DFT results

* Zn in place of Si near the interface of amorphous SiO₂ atop amorphous InGaZnO₄ in model 2, 4-coordinated site (all O) in amorphous SiO₂, 1.9 Å away from interface 2: HSE06 (remark: one site in one model; includes a wider rearrangement of the stack; involves a charge at which the stack's own anions bond to each other; not converged with the cell's size; this method missed its lab check) transition level above valence band of amorphous InGaZnO4 (0/-2) 1.72 eV, transition level below conduction band of amorphous InGaZnO4 (0/-2) 0.90 eV, transition level above valence band of amorphous SiO2 (0/-2) 2.56 eV, transition level below conduction band of amorphous SiO2 (0/-2) 4.92 eV
* C on O's site near the interface of amorphous Al2O3 on amorphous InGaZnO4, 6.3 Å into the amorphous InGaZnO4 from interface 2: TASK (remark: one site in one model; the glass itself may hold the carrier; includes a wider rearrangement of the stack; a lower state of another sort isn't counted; an unsure charge correction; the same calculation in HSE06 missed its lab check) transition level above valence band of amorphous InGaZnO4 (+6/+4) 2.39 eV